DFT results

1. Pd8AlSe2 in C2/m: DFT-r2SCAN interband part of Im ε(ω) at a photon energy of 3 eV 12, interband part of Im ε(ω) at a photon energy of 5 eV 5.9
2. Ba6AuZn5 in Cmmm: DFT-r2SCAN interband part of Im ε(ω) at a photon energy of 3 eV 3.4, interband part of Im ε(ω) at a photon energy of 5 eV 3.4